Relaxed structures from a DFT study of the reaction Mg-O + H2 → Mg-H + H-O of one molecule with one Mg-O bond in amorphous MgSiO3

They can include metastable forms, forms that only their symmetry keeps from distorting, and reference structures, such as a clean host or a free molecule. Many lattices were held, and may come from another functional. Learned potentials proposed many of the starting structures, and made any amorphous part.

A cell of the film with the gas or its products, at a minimum along the reaction's path (2 H, 22 Mg, 66 O and 22 Si atoms), relaxed in r2SCAN+rVV10:
112
Lattice="10.9945 -0.0301 -0.0708 -0.03 10.5955 -0.1813 -0.0711 -0.1812 11.2351" pbc="T T T"
O 2.841 8.181 -0.095
Mg 2.632 1.461 0.055
O 4.001 10.578 0.056
Si 1.141 4.49 0.202
O 4.159 3.686 0.385
Mg 6.862 1.484 0.496
Si 9.406 3.483 0.518
Mg 5.732 7.12 0.746
O 8.353 4.706 0.79
Si 3.44 9.332 0.894
O 10.31 9.428 0.912
O 10.857 3.971 1.066
O 8.925 2.051 1.21
O 2.056 5.339 1.252
O 7.781 7.252 1.26
O 6.943 10.359 1.357
O 4.833 8.688 1.622
O 6.063 5.452 1.679
Si 4.349 2.993 1.831
O 3.103 1.969 1.921
Si 7.652 5.766 1.87
Mg 8.567 8.963 1.933
O 5.857 2.424 2.042
O 2.396 9.805 2.039
Si 5.953 9.693 2.418
Mg 0.466 10.155 2.46
Si 1.848 5.978 2.749
O 0.528 6.953 2.747
O 0.07 1.541 2.814
Si 9.448 1.525 2.783
O 4.118 4.002 3.114
O 9.052 0.023 3.225
Mg 3.333 0.584 3.272
O 3.11 6.829 3.321
O 7.898 5.425 3.438
O 6.838 8.817 3.423
H 3.201 4.198 3.451
Mg 5.8 4.837 3.531
O 5.225 0.188 3.569
O 8.641 2.592 3.667
O 1.677 4.696 3.743
O 9.193 7.905 3.708
Mg 6.735 1.75 3.758
Mg 1.066 2.846 3.808
Si 10.753 7.574 3.973
O 0.424 9.163 4.248
O 5.442 6.417 4.524
Mg 7.288 7.162 4.518
O 2.417 1.65 4.566
O 6.307 3.405 4.849
Si 3.947 7.001 4.774
Mg 8.437 9.678 4.779
Mg 8.411 4.088 4.915
O 4.075 8.535 5.249
O 0.006 6.621 5.304
Mg 5.528 9.931 5.316
O 7.324 0.722 5.48
O 0.345 3.365 5.618
Mg 1.342 5.17 5.735
O 10.867 0.744 5.89
O 3.141 6.122 5.9
O 7.074 8.629 5.935
Si 0.198 9.749 5.863
Si 3.141 1.704 5.994
O 4.082 0.47 6.227
O 3.94 3.141 6.152
O 8.05 5.94 6.16
O 9.793 9.005 6.179
Si 5.54 3.343 6.28
O 8.564 2.994 6.581
Si 0.378 2.149 6.681
Mg 9.741 7.085 6.68
O 1.452 9.414 6.715
Si 7.658 1.661 6.79
Mg 3.336 9.377 6.922
O 5.674 4.812 6.95
O 1.983 1.865 7.15
O 6.172 2.22 7.247
Si 7.001 5.68 7.397
Si 6.608 8.545 7.484
Mg 3.743 5.46 7.652
O 5.385 9.551 7.683
O 1.808 4.669 7.81
O 6.169 7.013 7.815
O 10.489 5.8 7.939
O 8.293 0.786 7.986
O 10.819 2.479 8.075
Mg 9.393 3.911 8.254
O 7.868 8.852 8.49
O 7.769 4.994 8.621
Si 0.935 5.715 8.715
Mg 2.443 3.024 8.751
O 2.055 6.934 8.764
O 3.062 9.365 8.91
O 4.119 4.184 9.095
Si 8.032 10.376 9.059
Mg 4.754 -0.119 9.571
Si 2.109 8.325 9.643
O 3.857 1.735 9.678
Mg 10.754 1.705 9.834
O 0.517 8.652 9.884
O 9.525 -0.142 10.016
O 6.776 0.187 10.098
Si 4.682 3.095 10.142
O 9.367 3.076 10.174
O 0.626 5.331 10.263
O 6.26 2.922 10.413
Mg 7.009 4.715 10.37
H 5.866 6.224 10.354
O 1.54 2.982 10.603
Si 10.74 9.747 10.705
O 0.778 0.46 11.025

A cell of the film after the reaction (2 H, 22 Mg, 66 O and 22 Si atoms), relaxed in r2SCAN+rVV10:
112
Lattice="10.9945 -0.0301 -0.0708 -0.03 10.5955 -0.1813 -0.0711 -0.1812 11.2351" pbc="T T T"
O 2.971 8.087 -0.067
Mg 2.624 1.451 0.048
O 3.998 10.568 0.045
Si 1.113 4.511 0.208
O 4.204 3.805 0.385
Mg 6.892 1.495 0.479
Si 9.365 3.509 0.515
O 8.227 4.632 0.804
Mg 4.75 6.715 0.78
Si 3.466 9.339 0.908
O 10.354 9.469 0.924
O 10.81 4.044 1.068
O 8.945 2.04 1.188
O 2.062 5.378 1.242
O 8.185 7.205 1.212
O 6.944 10.367 1.341
O 4.808 8.649 1.635
O 6.057 5.65 1.699
Si 4.38 3.028 1.804
Si 7.677 5.859 1.836
O 3.15 1.994 1.881
Mg 8.602 8.955 1.905
O 5.883 2.457 2.017
O 2.388 9.822 2.013
Si 5.973 9.635 2.376
Mg 0.462 10.168 2.499
Si 9.462 1.524 2.761
O 0.087 1.56 2.796
Si 1.847 5.984 2.762
O 0.56 6.987 2.791
O 4.153 4.047 3.081
O 9.09 0.017 3.214
Mg 3.363 0.602 3.24
O 3.18 6.795 3.255
H 3.245 4.209 3.449
O 7.881 5.431 3.416
O 6.88 8.77 3.366
O 5.248 0.147 3.539
Mg 5.861 4.856 3.514
Mg 6.75 1.73 3.732
O 8.651 2.583 3.652
O 1.683 4.698 3.739
Mg 1.056 2.854 3.817
O 9.215 7.918 3.789
Si 10.773 7.591 4.02
O 0.451 9.178 4.292
O 2.429 1.664 4.534
O 5.461 6.404 4.55
Mg 7.312 7.155 4.507
O 6.322 3.398 4.832
Si 3.969 6.992 4.761
Mg 8.46 9.669 4.774
Mg 8.407 4.085 4.895
O 4.067 8.528 5.232
O 0.032 6.632 5.343
Mg 5.526 9.933 5.289
O 7.345 0.72 5.467
O 0.337 3.375 5.611
Mg 1.337 5.165 5.739
O 10.87 0.759 5.903
O 3.133 6.115 5.864
O 7.067 8.634 5.912
Si 0.21 9.767 5.904
Si 3.144 1.713 5.969
O 3.954 3.143 6.117
O 4.074 0.469 6.196
O 8.05 5.942 6.18
O 9.807 9.024 6.221
Si 5.553 3.338 6.263
O 8.561 3.005 6.587
Si 0.379 2.169 6.686
Mg 9.727 7.096 6.691
Si 7.668 1.657 6.782
O 1.466 9.452 6.764
Mg 3.354 9.382 6.925
O 5.68 4.799 6.953
O 1.991 1.887 7.13
O 6.175 2.206 7.229
Si 6.989 5.691 7.409
Si 6.598 8.552 7.46
Mg 3.737 5.454 7.624
O 5.391 9.578 7.66
O 1.787 4.673 7.786
O 6.137 7.024 7.795
O 8.317 0.786 7.977
O 10.476 5.822 7.958
O 10.836 2.509 8.084
Mg 9.358 3.931 8.284
O 7.861 8.845 8.465
O 7.733 5.04 8.669
Si 0.931 5.717 8.707
Mg 2.404 3.026 8.759
O 2.093 6.904 8.771
O 3.123 9.315 8.934
Si 8.052 10.36 9.043
O 4.071 4.171 9.066
Mg 4.79 -0.123 9.582
O 3.851 1.742 9.723
Si 2.176 8.276 9.668
Mg 10.72 1.698 9.826
O 9.523 10.406 9.81
O 0.607 8.62 9.967
O 6.805 0.202 10.081
Si 4.675 3.118 10.127
O 9.375 3.084 10.174
O 0.637 5.349 10.259
O 6.252 2.962 10.38
Mg 6.906 4.83 10.423
H 5.527 6.171 10.425
O 1.541 3.002 10.64
Si 10.779 9.744 10.709
O 0.791 0.474 10.974

A cell of the film with the gas or its products, at a minimum along the reaction's path (2 H, 22 Mg, 66 O and 22 Si atoms), relaxed in r2SCAN+rVV10:
112
Lattice="10.9693 -0.3859 0.3161 -0.3975 10.651 0.1756 0.3223 0.1796 11.1944" pbc="T T T"
O 1.791 10.151 0.487
O 9.343 5.796 0.595
Mg 0.77 8.554 0.646
Mg 5.133 6.963 0.697
O 0.984 1.943 0.838
O 1.254 6.682 0.763
O 9.324 0.828 0.973
O 3.851 8.517 1.097
O 7.989 3.572 1.193
Si 1.604 3.46 1.272
O 6.724 8.526 1.371
Mg 4.463 2.022 1.544
O 6.338 1.468 1.781
Mg 8.588 9.656 1.916
O 10.208 8.67 1.985
Mg 1.779 0.332 2.129
O 3.003 3.347 2.065
O 0.545 4.117 2.309
Mg 10.48 5.37 2.264
O 4.761 6.482 2.638
O 3.594 0.677 2.778
Si 7.789 3.765 2.841
Mg 3.125 7.838 2.903
O 1.413 8.982 2.886
O 6.35 4.463 3.077
Si 6.902 0.946 3.185
Si -0.143 8.605 3.153
Mg 6.155 8.578 3.247
O 7.338 10.228 3.321
O 8.906 4.704 3.449
O 0.459 1.283 3.51
O 7.819 2.291 3.659
Mg 3.31 4.648 3.729
O 10.401 6.699 3.677
H 4.991 3.122 3.784
Si 5.754 5.846 3.772
H 4.385 2.695 3.858
O 4.376 9.048 3.871
Si 4.34 -0.079 3.998
Mg 0.675 3.156 4.034
O 2.336 6.343 4.067
O 6.923 6.928 4.103
O 5.742 0.744 4.305
O 9.886 9.206 4.365
Mg 8.745 6.386 4.642
Si 10.656 -0.038 4.876
O 2.411 3.377 4.952
O 4.852 5.349 5.012
O 0.808 8.092 5.44
Si 1.663 6.773 5.461
O 3.021 10.591 5.508
O 9.28 0.391 5.619
Mg 8.432 2.105 5.556
O 10.114 3.083 5.571
O 0.319 10.619 5.941
O 0.633 5.495 6.01
O 8.922 7.731 6.333
Si 2.22 0.168 6.359
O 4.635 2.614 6.354
Si 3.04 2.997 6.408
Si 10.251 4.268 6.611
O 8.905 5.224 6.591
O 2.645 6.795 6.786
O 2.232 1.674 6.925
Mg 4.451 5.655 6.949
Mg 8.371 9.516 6.885
O 7.194 2.244 6.986
Mg 0.025 8.79 7.03
O 2.972 4.231 7.426
Si 5.777 2.845 7.494
Si 8.853 6.633 7.517
O 1.798 9.718 7.734
Mg 1.55 5.37 7.85
O 6.757 9.489 7.941
O 4.94 7.384 7.981
O 10.503 3.714 8.146
O 5.67 4.345 8.112
O 7.483 6.879 8.324
Mg 3.094 8.14 8.281
O 10.222 6.692 8.375
O 9.683 9.543 8.403
Si 6.303 8.026 8.521
Mg 7.259 0.752 8.605
O 5.533 1.724 8.734
O 8.59 2.003 9.43
O 1.76 6.461 9.426
Si 9.606 3.223 9.453
O 3.016 1.784 9.556
Mg 1.841 10.685 9.579
O 3.451 9.367 9.773
O 0.268 0.688 9.913
O 8.771 4.551 9.882
Si 10.081 9.533 9.949
Si 4.504 1.866 10.036
O 0.3 8.872 9.991
Mg 5.457 4.835 10.082
Mg 10.801 6.577 10.249
O 6.281 8.198 10.171
O 7.257 0.084 10.483
O 10.727 2.89 10.588
O 4.078 6.139 10.789
O 5.076 3.113 10.905
Si 2.468 6.027 10.858
O 8.826 9.122 10.886
O 2.067 4.462 11.089
Si 7.186 9.239 11.056
O 4.804 0.662 11.157
O 6.863 5.708 11.272
Si 3.646 9.843 11.309
Si 10.962 1.481 11.37
Mg 7.885 1.711 11.422
Si 8.349 5.117 11.373

A cell of the film after the reaction (2 H, 22 Mg, 66 O and 22 Si atoms), relaxed in r2SCAN+rVV10:
112
Lattice="10.9693 -0.3859 0.3161 -0.3975 10.651 0.1756 0.3223 0.1796 11.1944" pbc="T T T"
O 1.912 4.116 0.134
O 1.848 9.965 0.429
O 9.277 5.987 0.726
Mg 5.119 6.879 0.684
Mg 0.699 8.439 0.666
O 0.894 1.736 0.774
O 9.274 0.708 0.903
O 1.287 6.583 0.895
O 3.953 8.457 1.069
Si 1.249 3.27 1.3
O 8.077 3.678 1.305
O 6.953 8.683 1.443
Mg 4.655 2.167 1.58
O 6.447 1.443 1.725
Mg 1.62 0.156 1.983
O 0.086 3.975 2.125
O 10.51 9.054 2.173
Mg 8.688 9.717 2.216
Mg 10.46 5.418 2.27
O 2.288 3.037 2.543
H 4.539 3.675 2.626
O 3.449 0.864 2.71
O 4.936 6.688 2.708
H 2.764 2.165 2.8
Mg 3.233 7.869 2.909
Si 7.902 3.873 2.956
O 1.604 9.009 3.038
Si 6.909 1.048 3.201
O 6.533 4.653 3.219
Mg 6.131 8.646 3.223
Si 0.055 8.665 3.399
O 0.367 1.307 3.52
O 10.379 6.836 3.526
O 7.312 10.318 3.512
O 9.022 4.765 3.624
O 7.847 2.364 3.692
O 4.375 9.268 3.788
Si 4.271 0.11 3.925
Mg 3.483 4.576 3.863
Si 5.851 5.98 3.87
Mg 0.706 3.187 3.973
O 2.41 6.304 4.06
O 5.613 1.032 4.182
O 6.971 7.106 4.23
O 9.883 9.216 4.488
Mg 8.793 6.502 4.615
Si 10.632 0.017 4.939
O 2.415 3.428 5.052
O 4.917 5.466 5.087
O 0.728 8.066 5.215
O 3.404 0.106 5.294
Si 1.65 6.76 5.395
Mg 8.452 2.125 5.579
O 10.169 3.042 5.589
O 9.277 0.409 5.73
O 0.364 10.654 5.939
O 0.623 5.514 5.958
O 8.94 7.659 6.316
Si 2.238 0.274 6.371
O 4.629 2.671 6.411
Si 3.039 3.065 6.497
Si 10.269 4.243 6.608
O 8.9 5.152 6.653
O 2.52 6.942 6.788
Mg 8.376 9.44 6.847
Mg 0.106 8.761 6.934
O 2.221 1.746 7.01
O 7.189 2.204 6.992
Mg 4.555 5.627 7.022
Si 5.796 2.826 7.535
O 2.996 4.339 7.478
Si 8.9 6.587 7.517
O 1.872 9.744 7.671
Mg 1.51 5.451 7.848
O 5.023 7.357 7.988
O 6.801 9.449 7.969
O 10.552 3.713 8.15
Mg 3.272 8.3 8.09
O 5.725 4.321 8.171
O 10.324 6.658 8.29
O 9.766 9.443 8.305
O 7.577 6.869 8.395
Mg 7.306 0.754 8.577
Si 6.376 7.997 8.591
O 5.544 1.693 8.756
O 8.501 2.196 9.461
Si 9.667 3.278 9.483
O 3.016 1.656 9.581
O 1.559 6.146 9.604
Mg 1.861 10.552 9.594
O 3.553 9.313 9.704
Si 10.122 9.366 9.856
O 9.066 4.701 10.014
O 0.356 8.739 9.956
O 11.218 0.158 10.147
Si 4.501 1.77 10.06
Mg 5.42 4.769 10.119
Mg 10.674 6.446 10.216
O 6.317 8.169 10.248
O 7.415 0.033 10.396
O 10.782 2.755 10.548
O 8.87 8.864 10.713
O 4.035 6.071 10.798
O 5.009 3.053 10.92
Si 2.429 5.882 10.965
O 4.881 0.56 11.134
Si 7.316 9.209 11.073
O 6.865 5.644 11.249
Si 10.903 1.306 11.277
Si 3.721 9.744 11.257
Mg 7.912 1.647 11.371
Si 8.387 5.185 11.469

A cell of the film with the gas or its products, at a minimum along the reaction's path (2 H, 22 Mg, 66 O and 22 Si atoms), relaxed in r2SCAN+rVV10:
112
Lattice="10.9693 -0.3859 0.3161 -0.3975 10.651 0.1756 0.3223 0.1796 11.1944" pbc="T T T"
Mg 7.57 1.571 0.267
O 1.763 10.12 0.511
Mg 0.713 8.531 0.637
O 9.315 5.881 0.694
Mg 5.076 6.963 0.692
O 0.991 1.95 0.901
O 1.302 6.697 0.859
O 9.323 0.851 1.024
O 3.856 8.535 1.127
O 7.978 3.607 1.207
Si 1.623 3.465 1.353
O 6.729 8.567 1.419
Mg 4.453 2.041 1.561
O 6.332 1.502 1.793
O 10.211 8.726 2.027
Mg 8.57 9.69 1.986
Mg 1.746 0.327 2.148
O 3.033 3.37 2.136
Mg 10.467 5.382 2.328
O 0.564 4.137 2.385
O 4.657 6.428 2.614
O 3.559 0.7 2.764
Si 7.733 3.781 2.856
Mg 3.088 7.871 2.921
O 1.398 9.017 2.969
O 6.249 4.404 3.073
Si 6.875 0.992 3.209
Si -0.159 8.638 3.199
Mg 6.135 8.616 3.278
O 7.297 10.264 3.382
O 0.456 1.308 3.55
O 8.833 4.748 3.457
O 7.82 2.313 3.674
Mg 3.254 4.739 3.716
Si 5.685 5.826 3.736
O 10.365 6.734 3.715
O 4.363 9.099 3.883
Si 4.308 -0.027 3.994
O 6.856 6.911 4.042
Mg 0.685 3.167 4.099
O 2.296 6.417 4.123
O 5.676 0.856 4.295
O 9.867 9.239 4.41
Mg 8.68 6.425 4.635
Si 10.647 -0.005 4.917
O 2.454 3.419 4.941
O 4.788 5.379 5.001
H 6.658 4.077 5.374
Si 1.635 6.821 5.527
O 0.74 8.113 5.524
O 3.001 10.619 5.512
Mg 8.411 2.148 5.59
O 10.106 3.124 5.608
O 9.273 0.436 5.651
H 7.246 4.301 5.776
O 0.312 10.668 5.988
O 0.658 5.504 6.072
O 4.686 2.645 6.341
O 8.757 7.747 6.3
Si 2.222 0.233 6.375
Si 3.094 3.045 6.386
O 8.929 5.257 6.643
Si 10.264 4.296 6.662
O 2.635 6.853 6.845
O 2.26 1.744 6.918
Mg 8.347 9.557 6.898
Mg 4.47 5.689 6.955
O 7.203 2.158 7.069
Mg 0.067 8.855 7.135
O 3.03 4.271 7.417
Si 5.791 2.827 7.528
Si 8.824 6.689 7.514
O 1.823 9.79 7.76
Mg 1.591 5.369 7.895
O 4.966 7.418 7.981
O 6.762 9.52 8
O 5.709 4.336 8.135
O 10.513 3.721 8.189
Mg 3.16 8.244 8.238
O 10.199 6.795 8.347
O 7.491 6.901 8.398
O 9.666 9.601 8.425
Si 6.316 8.054 8.567
Mg 7.262 0.786 8.662
O 5.488 1.718 8.76
O 8.535 2.127 9.519
Si 9.628 3.281 9.518
O 1.625 6.392 9.511
O 2.971 1.791 9.589
Mg 1.821 10.686 9.623
O 3.445 9.377 9.798
O 8.909 4.681 9.944
O 0.265 8.863 9.984
Si 10.054 9.549 9.976
Si 4.463 1.875 10.06
Mg 5.435 4.838 10.092
Mg 10.684 6.552 10.224
O 6.254 8.229 10.217
O 11.223 0.301 10.285
O 7.268 0.117 10.528
O 10.748 2.892 10.633
O 4.04 6.154 10.75
O 5.03 3.128 10.922
Si 2.43 6.025 10.904
O 8.805 9.117 10.901
Si 7.173 9.265 11.1
O 4.772 0.672 11.181
O 2.078 4.456 11.17
O 6.85 5.722 11.278
Si 3.628 9.846 11.338
Si 10.969 1.49 11.425
Si 8.351 5.177 11.427

A cell of the film with the gas or its products, at a minimum along the reaction's path (2 H, 22 Mg, 66 O and 22 Si atoms), relaxed in r2SCAN+rVV10:
112
Lattice="10.9693 -0.3859 0.3161 -0.3975 10.651 0.1756 0.3223 0.1796 11.1944" pbc="T T T"
Mg 5.031 6.929 0.592
O 1.782 9.994 0.556
O 9.33 5.901 0.736
Mg 0.602 8.472 0.752
O 0.947 1.888 0.917
O 1.356 6.667 0.937
O 9.281 0.809 1.024
O 8.056 3.554 1.159
O 3.937 8.49 1.164
Si 1.628 3.378 1.331
O 6.85 8.703 1.439
Mg 4.445 1.892 1.563
O 6.361 1.43 1.803
O 3.057 3.259 2.066
Mg 1.61 0.174 2.161
Mg 8.619 9.728 2.162
O 10.355 8.961 2.276
O 0.684 4.158 2.424
Mg 10.465 5.372 2.376
O 4.491 6.236 2.462
O 3.473 0.61 2.773
Si 7.778 3.692 2.802
O 6.273 4.287 2.913
Mg 3.089 7.862 2.903
O 1.443 8.937 3.11
Si 6.863 0.965 3.25
Mg 6.128 8.652 3.242
Si 5.659 5.705 3.445
O 8.836 4.657 3.461
Mg 3.051 4.761 3.469
Si -0.111 8.601 3.529
O 7.295 10.249 3.532
O 0.403 1.32 3.551
O 7.825 2.275 3.692
O 6.739 6.847 3.748
O 10.165 6.768 3.672
O 4.364 9.073 3.911
Si 4.27 -0.054 4.005
Mg 0.717 3.139 4.106
O 2.336 6.464 4.183
O 5.611 0.884 4.269
O 9.836 9.273 4.626
O 4.701 5.089 4.685
Mg 8.462 6.298 4.655
O 2.486 3.472 4.882
Si 10.669 0.065 5.01
H 5.122 4.279 5.053
O 0.498 8.101 5.293
O 3.467 0 5.417
Si 1.536 6.89 5.494
Mg 8.479 2.209 5.596
O 10.196 3.127 5.617
O 0.834 0.139 5.83
O 9.322 0.511 5.785
H 6.648 5.495 6.025
O 0.707 5.524 6.078
O 8.569 7.624 6.237
O 4.799 2.859 6.287
Si 3.178 3.236 6.325
Si 2.309 0.401 6.445
Si 10.335 4.276 6.701
O 8.979 5.167 6.707
Mg 8.422 9.474 6.814
O 2.413 1.928 6.941
O 2.296 7.256 6.898
O 7.243 2.198 7.037
Mg 5.088 5.634 7.067
Mg 0.268 8.825 7.137
O 3.216 4.565 7.241
Si 8.803 6.636 7.481
Si 5.853 2.818 7.564
O 1.893 9.944 7.813
Mg 1.734 5.558 7.863
O 5.034 7.458 7.957
O 6.868 9.503 8.002
Mg 3.296 8.421 8.138
O 10.598 3.674 8.206
O 5.777 4.231 8.348
O 10.219 6.827 8.256
O 9.792 9.556 8.341
O 7.55 6.88 8.493
Mg 7.36 0.779 8.602
Si 6.396 8.057 8.593
O 5.49 1.613 8.686
O 8.52 2.2 9.501
Si 9.676 3.291 9.519
O 3.012 1.713 9.64
O 1.54 6.319 9.579
Mg 1.813 10.616 9.728
O 3.472 9.305 9.826
Si 10.088 9.488 9.911
O 9.032 4.738 9.953
O 0.294 8.82 10.007
Si 4.524 1.76 10.051
Mg 5.428 4.731 10.229
Mg 10.62 6.514 10.157
O 6.261 8.244 10.248
O 11.208 0.25 10.288
O 7.341 0.125 10.46
O 10.746 2.84 10.654
O 4.013 6.08 10.726
O 8.816 8.999 10.757
O 5.131 2.978 10.939
Si 2.397 5.981 10.93
Si 7.239 9.287 11.087
O 4.816 0.563 11.184
O 2.065 4.402 11.175
O 6.878 5.681 11.308
Si 10.933 1.43 11.43
Mg 7.878 1.744 11.434
Si 8.4 5.172 11.432
Si 3.646 9.756 11.364

A cell of the film after the reaction (2 H, 22 Mg, 66 O and 22 Si atoms), relaxed in r2SCAN+rVV10:
112
Lattice="10.9693 -0.3859 0.3161 -0.3975 10.651 0.1756 0.3223 0.1796 11.1944" pbc="T T T"
Mg 7.497 1.542 0.26
Mg 5.045 6.865 0.624
O 1.803 9.966 0.555
Mg 0.615 8.442 0.736
O 9.34 5.867 0.768
O 0.906 1.865 0.913
O 9.237 0.779 1.037
O 1.46 6.676 0.968
O 3.97 8.466 1.145
Si 1.603 3.345 1.289
O 7.92 3.593 1.251
O 6.858 8.7 1.421
Mg 4.437 1.848 1.529
O 6.33 1.416 1.836
O 3.055 3.203 1.961
Mg 1.626 0.16 2.158
O 10.335 8.906 2.244
Mg 8.6 9.692 2.166
O 0.755 4.167 2.445
Mg 10.398 5.31 2.429
O 4.456 6.167 2.534
O 3.475 0.585 2.772
Si 7.655 3.728 2.903
Mg 3.06 7.861 2.852
O 1.421 8.918 3.109
O 6.16 4.316 3.193
Mg 3.002 4.772 3.234
Mg 6.111 8.695 3.205
Si 6.85 0.96 3.281
O 8.792 4.648 3.495
Si -0.14 8.583 3.497
O 7.297 10.253 3.533
O 0.467 1.324 3.562
Si 5.633 5.809 3.643
O 7.776 2.281 3.733
O 10.16 6.737 3.692
O 6.776 6.931 3.672
O 4.337 9.033 3.892
Mg 0.822 3.134 4.142
O 2.356 6.467 4.237
Si 3.865 10.56 4.181
O 5.604 0.822 4.297
O 9.839 9.286 4.585
Mg 8.417 6.283 4.677
O 2.647 3.573 4.768
H 3.762 6.168 4.849
Si 10.693 0.062 4.994
O 4.662 5.745 5.002
O 0.46 8.087 5.31
Si 1.503 6.903 5.536
Mg 8.53 2.237 5.591
O 10.27 3.142 5.619
O 3.064 10.595 5.592
H 6.846 5.369 5.749
O 0.84 0.11 5.825
O 9.35 0.521 5.76
Si 3.291 3.277 6.23
O 0.758 5.513 6.162
O 8.576 7.632 6.24
O 4.862 2.802 6.265
Si 2.314 0.43 6.424
Si 10.373 4.261 6.743
O 9.036 5.173 6.732
O 2.405 1.996 6.782
Mg 8.432 9.488 6.799
Mg 5.262 5.59 6.93
O 2.306 7.311 6.9
O 7.305 2.145 7.037
O 3.306 4.568 7.198
Mg 0.292 8.856 7.152
Si 5.906 2.781 7.524
Si 8.836 6.645 7.48
O 1.911 10.006 7.822
Mg 1.894 5.594 7.882
O 5.07 7.432 7.895
O 6.888 9.483 8
Mg 3.366 8.485 8.071
O 10.549 3.616 8.235
O 5.875 4.218 8.277
O 10.229 6.862 8.276
O 9.802 9.578 8.337
O 7.551 6.838 8.466
Mg 7.378 0.756 8.604
Si 6.411 8.031 8.575
O 5.512 1.591 8.658
O 8.467 2.197 9.548
Si 9.63 3.279 9.55
O 3.031 1.71 9.608
O 1.552 6.328 9.592
Mg 1.815 10.617 9.737
O 3.487 9.287 9.806
Si 10.086 9.47 9.907
Si 4.548 1.748 10.014
O 9.003 4.726 9.999
O 0.3 8.812 10.005
Mg 5.476 4.716 10.163
Mg 10.617 6.492 10.159
O 6.258 8.211 10.228
O 11.19 0.235 10.304
O 7.334 0.097 10.454
O 10.69 2.827 10.696
O 4.035 6.02 10.725
O 8.807 8.951 10.722
O 5.18 2.959 10.896
Si 2.419 5.97 10.931
Si 7.236 9.256 11.065
O 4.818 0.551 11.162
O 2.004 4.403 11.154
O 6.866 5.698 11.316
Si 3.667 9.73 11.343
Si 10.881 1.404 11.44
Si 8.376 5.17 11.482

A cell of the film with the gas or its products, at a minimum along the reaction's path (2 H, 22 Mg, 66 O and 22 Si atoms), relaxed in r2SCAN+rVV10:
112
Lattice="10.9945 -0.0301 -0.0708 -0.03 10.5955 -0.1813 -0.0711 -0.1812 11.2351" pbc="T T T"
O 2.777 8.214 -0.03
O 3.882 0.092 0.241
Mg 2.417 1.507 0.252
Si 1.052 4.549 0.289
O 4.153 3.722 0.414
Mg 6.781 1.422 0.532
Si 9.338 3.507 0.529
O 8.213 4.651 0.716
O 6.046 5.794 0.895
Si 3.387 9.402 0.926
O 10.755 4.085 1.126
O 10.351 9.509 1.061
O 8.231 7.279 1.2
O 8.926 2.062 1.255
O 2.046 5.447 1.302
Mg 4.158 5.685 1.288
O 6.892 10.343 1.393
Si 7.536 5.932 1.591
O 4.672 8.785 1.735
Si 4.361 3.042 1.907
Mg 8.538 9.006 1.95
O 2.316 9.938 2.037
O 3.061 2.09 2.076
O 5.815 2.351 2.111
Si 5.895 9.636 2.428
Mg 0.456 10.19 2.608
Si 9.445 1.563 2.825
O 4.235 4.372 2.8
O 0.488 7.053 2.802
O 0.069 1.563 2.892
Si 1.726 5.99 2.862
O 7.533 5.48 3.187
O 8.963 0.084 3.288
Mg 3.386 0.597 3.307
O 3.078 6.774 3.342
O 6.806 8.753 3.4
O 5.262 0.154 3.67
O 8.644 2.628 3.722
Mg 5.817 4.716 3.729
Mg 6.799 1.614 3.794
Mg 1.203 2.842 3.798
O 1.413 4.74 3.785
O 9.12 7.89 3.845
Si 10.685 7.591 4.042
O 0.332 9.184 4.349
Mg 7.223 7.116 4.426
O 2.442 1.593 4.64
O 5.382 6.35 4.6
Si 3.886 6.908 4.841
Mg 8.391 9.602 4.834
O 6.299 3.225 4.921
Mg 8.439 4.006 5.035
O 3.973 8.447 5.307
Mg 5.446 9.827 5.337
O -0.022 6.633 5.357
O 7.403 0.644 5.629
O 0.357 3.328 5.674
Mg 1.257 5.148 5.756
O 6.973 8.533 5.934
O 10.748 0.717 6.001
O 3.086 6.007 5.961
Si 0.113 9.727 5.969
Si 3.131 1.621 6.083
O 8.051 5.816 6.181
O 4.067 0.386 6.317
O 3.956 3.038 6.299
O 9.724 8.967 6.303
Si 5.564 3.178 6.367
Si 0.352 2.111 6.718
O 8.605 2.933 6.721
Mg 9.722 7.029 6.737
O 1.385 9.408 6.795
Si 7.721 1.579 6.929
O 5.715 4.681 6.937
Mg 3.267 9.298 6.984
O 1.931 1.758 7.181
O 6.219 2.108 7.375
Si 6.989 5.589 7.426
Si 6.498 8.44 7.478
Mg 3.823 5.268 7.689
O 5.279 9.43 7.726
O 6.099 6.896 7.813
O 10.589 5.68 7.898
O 1.956 4.567 8.087
O 8.379 0.77 8.201
O 10.9 2.48 8.165
Mg 9.408 3.957 8.377
O 7.768 8.765 8.463
O 7.729 5.004 8.721
Si 0.986 5.675 8.798
O 1.995 6.965 8.82
Mg 2.009 2.767 8.904
O 2.962 9.395 8.963
Si 7.89 10.228 9.145
O 4.654 4.527 9.364
Mg 4.631 -0.102 9.587
Mg 10.213 1.407 9.621
O 3.744 1.905 9.571
Si 2.034 8.345 9.711
O 0.449 8.656 9.987
O 9.29 10.244 10.013
O 6.622 0.089 10.113
H 5.331 7.812 10.099
O 9.356 3.033 10.193
Si 4.682 3.113 10.153
O 0.555 5.377 10.336
Mg 6.715 4.69 10.402
O 6.215 2.754 10.505
H 5.777 7.989 10.672
O 1.6 3.075 10.818
Si 10.679 9.746 10.813
O 0.58 0.557 10.9
